compound & space group & case & functional & work function [eV] \\
\hline
Ca2NiAu & P-1 & (001) facet, non-spin-polarized & r²SCAN & 2.52 \\